At the transition-state theory on RPBE//r²SCAN+rVV10 level, the etch step (*Ge)(*GeH)GeF2 + HCl(g) → (*GeH)GeClF2 + *GeH (HCl breaking the Ge-Ge back bond; once the site has reacted with 1 HF) on Ge(110) with a monolayer of H (one on each outermost Ge atom) (1.36 nm² cell) (remark: r2SCAN+rVV10 missed its lab check on barriers) shows a log₁₀ of the barrier-crossing rate (s⁻¹ per free site) from the gas phase at 25 °C and 1 Torr of -26.8, a log₁₀ of the barrier-crossing rate (s⁻¹ per free site) from the gas phase at 250 °C and 1 Torr of -14.0 and a log₁₀ of the barrier-crossing rate (s⁻¹ per free site) from the gas phase at 600 °C and 1 Torr of -7.1.
At the transition-state theory on HSE06-D3(BJ)//r²SCAN+rVV10 level, the reaction Si2Cl6(g) → Si2Cl5* + Cl* (dissociative adsorption) at the two atoms of one dimer (bare Si and bare Si) on otherwise Cl-covered Si(001)-2×1 (2.36 nm² cell) (remark: r2SCAN+rVV10 missed its lab check on barriers) shows a log10 of the barrier-crossing rate in s⁻¹ per vacant site from the gas phase at 400 °C and 1 Torr of 2.0, a log10 of the barrier-crossing rate in s⁻¹ per vacant site from the gas phase at 600 °C and 1 Torr of 1.6, a log10 of the barrier-crossing rate in s⁻¹ per vacant site from the gas phase at 800 °C and 1 Torr of 1.4, a log10 of the barrier-crossing rate in s⁻¹ per vacant site from the gas phase at 1000 °C and 1 Torr of 1.3, a log10 of the first-order rate constant in s⁻¹ for barrier crossing from the adsorbed state at 400 °C of 8.5 and a log10 of the first-order rate constant in s⁻¹ for barrier crossing from the adsorbed state at 600 °C of 9.3.
At the transition-state theory on r²SCAN+rVV10 level, the reaction O-Fe(C5H5)* + H2O → O-Fe(OH)* + CpH (co-reactant's ligand exchange; following O-H* + FeCp2 → O-Fe(C5H5)* + CpH; the grafted Fe is bonded to one O and one OH of the surface) on OH-terminated α-cristobalite SiO$_2$(101), 4.9 single SiOH/nm² (1.63 nm² cell) (remark: this method missed its lab check on barriers; the products lie above the transition state) shows a log10 r (r in s⁻¹ per free site), from the gas phase at 1 Torr and 200 °C of 5.1, a log10 r (r in s⁻¹ per free site), from the gas phase at 1 Torr and 300 °C of 4.5, a log10 r (r in s⁻¹ per free site), from the gas phase at 1 Torr and 400 °C of 4.2, a log10 of the rate constant in s⁻¹ from an intermediate at 100 °C of 3.4, a log10 of the rate constant in s⁻¹ from an intermediate at 200 °C of 5.3 and a log10 of the rate constant in s⁻¹ from an intermediate at 300 °C of 6.5.
At the transition-state theory on r²SCAN+rVV10 level, the etch step (*N)2(*NH)Si(NH2) + HF(g) → (*N)(*NH)SiF(NH2) + *NH (HF breaking the Si-N back bond (to *N)) on a-Si$_3$N$_4$ with 4.3 NH$_2$/nm² and 4.3 NH/nm² (at the Si that starts bonded to N at 1.71, N at 1.71, N at 1.81 and N at 1.85 Å, whose 1.85 Å bond breaks, 1.16 nm² cell) (remark: this method missed its lab check on barriers; a higher saddle may lie on the way; its edge-sharing tetrahedra may be unusually reactive; one patch of a glass that a learned potential made; one site of one small amorphous model; the surface is metastable, as it has a lower form) shows a log₁₀ of the barrier-crossing rate (s⁻¹ per free site) from the gas phase at 250 °C and 1 Torr of -1.1, a log₁₀ of the barrier-crossing rate (s⁻¹ per free site) from the gas phase at 600 °C and 1 Torr of 0.5, a base-10 logarithm of the first-order rate constant in s⁻¹ for reaction of the adsorbed reactant at 25 °C of -9.2, a base-10 logarithm of the first-order rate constant in s⁻¹ for reaction of the adsorbed reactant at 250 °C of 0.3 and a base-10 logarithm of the first-order rate constant in s⁻¹ for reaction of the adsorbed reactant at 600 °C of 5.4.